Task: estimate the DFT-HSE06 result for Ag3PO4 [P-3m1].
Answer: calculated E$_{g}$ (direct) 2.446 eV

Q: What does PBEsol+SOC give for Y2PtPdP2 [P-6m2]?
A: The near-Fermi-level density of states (DOS, window half-width ≈ 0.2 eV) is 0.390 states/eV per atom.